Calculated properties

When C15 CaAl2 [Fd-3m] is calculated with RPBE+D3, the density of states within about 0.4 eV of the Fermi energy is 0.515 states/eV per atom.
When orthorhombic SiTeS [I212121, no. 24] is calculated with DFT (PBEsol), the ω_max(Γ) of the simulation cell is 500.6 cm⁻¹ and the enthalpy of mixing ΔH_mix from the I-42d end members SiS2 and SiTe2 is 30.07 meV/atom.
We ran DFT (PBEsol) on a N substitutional on O (3-fold site) in rhombohedral sodium lithium niobium oxide (NaLiNb2O6) [R3, no. 146] (with 8.33% nitrogen) and found that its lattice parameter a is 5.363 Å, its c-axis lattice parameter is 13.85 Å, its doped-site bond distance d_avg, averaged over the 3 nearest neighbours is 2.174 Å and its change in average atomic volume is 1.824 %.
When monoclinic lithium silver fluoride (LiAgF4) [P21/c, no. 14] is calculated with HSE06@PBE, the computed lowest direct bandgap is 3.752 eV.